Mo3As (molybdenum arsenide) (#223) by SevenNet-0 (machine-learned potential) => volume 15.2 Å³ per atom